Simulation summary

HSE06 gives the (010) facet of CaAg3Ga3 in P21/m, No. 11 (slab thickness = 4.4 Å) a work function of 3.94 eV. HSEsol+SOC predicts that the (100) surface of CaPd2GeSi in I4mm (6.3 Å film) has a work function of 3.94 eV. LDA gives the (101) facet of Au8Al in I4/mmm, No. 139 (slab thickness = 14.4 Å) a work function of 5.28 eV. r²SCAN+SOC predicts that the (100) surface of TaRh2Zn in I4/mmm (8.1 Å film) has a work function of 4.64 eV. MS1 gives the (110) surface of Ir3Ga2Al in P4/mmm (8.5 Å film) a work function of 5.11 eV. LDA predicts that the (001) facet of Ag8Sn in I4/mmm, No. 139 (slab thickness = 6.1 Å) has a work function of 4.61 eV. PBEsol gives the (11-20) facet of SrCaAu2Zn2 in P-3m1, No. 164 (slab thickness = 4.5 Å) a work function of 3.22 eV. SG4 predicts that the (100) surface of RuNbO4 in P-421m (7.2 Å film) has a work function of 6.06 eV. PBEsol gives the (11-20) surface of Sc2SiS in R-3m (5.5 Å film) a work function of 3.95 eV. HSE06 predicts that the (100) facet of NbWMo4 in Cmm2, No. 35 (slab thickness = 9.5 Å) has a work function of 3.96 eV. LDA predicts that the (100) facet of Sr2Ni3 in Immm, No. 71 (slab thickness = 6.3 Å) has a work function of 2.95 eV. HSE06 predicts that a (110) slab of MoRu3Si2 (~8 Å thick, indexed on the ordered crystal's axes, outermost Ru replaced by Pt) has a work function of 4.71 eV. HSE06 gives the (10-10) surface of TiNb2Ru3 in P-3m1 (11.4 Å film) a work function of 3.82 eV. r2SCAN gives the (110) facet of YZr2Zn in P4mm, No. 99 (slab thickness = 7.0 Å) a work function of 3.46 eV. r²SCAN+rVV10 predicts that the (10-10) facet of Mg3Pd4Al2 in P-3m1, No. 164 (slab thickness = 11.3 Å) has a work function of 3.94 eV. r2SCAN gives the (001) facet of PtCu5 in P2/m, No. 10 (slab thickness = 18.7 Å) a work function of 4.86 eV. r²SCAN+rVV10 predicts that the (10-10) facet of Y3IrNi2Al3 in P-62m, No. 189 (slab thickness = 18.1 Å) has a work function of 3.15 eV. r2SCAN predicts that the (110) facet of Zr3NbN3 in Cmcm, No. 63 (slab thickness = 12.6 Å) has a work function of 3.16 eV. HSE06 predicts that the (100) surface of UBiTe in P4/nmm (10.9 Å film) (remark: doubtful) has a work function of 4.30 eV. r²SCAN+rVV10 predicts that a sheet of W2N3 in P63/mmc (2 layers) has a work function of 7.23 eV. LDA predicts that a sheet of GaSnTe in R-3m (1 layer) has a work function of 4.38 eV. HSE06+D3(BJ) predicts that a 2D sheet of NbMo2SSe5 in Cm, No. 8 (layer count 1) (remark: doubtful) has a work function of 5.67 eV. PBEsol predicts that the (10-11) facet of Fe3Ga2 in R-3m, No. 166 (slab thickness = 4.2 Å) has a work function of 4.52 eV. r2SCAN gives the (110) surface of Heusler Ni2MnSn in Fm-3m (6.3 Å film) a work function of 4.57 eV. HSE06 gives a (110) slab of TaAu2Cu (about 8 Å thick, with silver in place of the outermost gold) a work function of 4.09 eV. HSE06 gives the (10-10) facet of TiNb2Mo4Al in R-3m, No. 166 (slab thickness = 3.9 Å) a work function of 3.80 eV. PBEsol predicts that a (100) slab of Pd4Au4Ag (around 8 Å in thickness, indices relative to the ordered structure's axes) has a work function of 5.22 eV. rMS-RPBEl gives the (110) facet of LaCuIn2 in Cmcm, No. 63 (slab thickness = 8.3 Å) a work function of 3.91 eV. PBEsol predicts that the (110) facet of VMoFe2 in P4/mmm, No. 123 (slab thickness = 7.7 Å) has a work function of 4.73 eV. r²SCAN+SOC predicts that the (100) facet of LaBi3 in I4/mmm, No. 139 (slab thickness = 11.8 Å) has a work function of 3.62 eV. PBEsol predicts that the (10-10) facet of Ca2Mg3Ag in P63/mmc, No. 194 (slab thickness = 5.3 Å) has a work function of 3.06 eV. EV93 gives the (100) facet of BaRuPF in P4/nmm, No. 129 (slab thickness = 10.2 Å) a work function of 2.79 eV.